{"formula": "CuGa2AsS2", "sg": "No. 119", "xc": "PET-MAD-S 1.6+D3(BJ) (machine-learned potential)", "bulk modulus [GPa]": 75}
{"formula": "In4P2AsSb", "sg": "No. 156", "case": "(0001) biaxial strain, ε = -3%", "xc": "WC", "energy relative to the unstrained cell [meV/atom]": 20.70, "mean in-plane stress, positive in tension [GPa]": -3.800}
{"formula": "RbInSnBr6", "sg": "P312", "xc": "r²SCAN", "energy of formation [eV per atom]": -1.29}
{"formula": "HfSnPtS6", "sg": "No. 156", "xc": "rVV10", "mean electron mass [electron masses]": 0.52}
{"formula": "Mo2PtRh", "sg": "No. 25", "xc": "r²SCAN", "electron-phonon coupling constant λ": 0.366, "electrons' mean free path at 300 K [nm]": 8.611}
{"formula": "TiPtCu", "sg": "No. 129", "xc": "HISS", "density of states within about 0.2 eV of the Fermi level [states/eV per atom]": 0.237}
{"formula": "AgPdP", "sg": "No. 216", "xc": "RPA@r2SCAN", "energy of formation [eV per atom]": 0.04}
{"formula": "HfPt2Ag", "sg": "No. 123", "xc": "PBEsol", "energy of formation [eV per atom]": -0.76}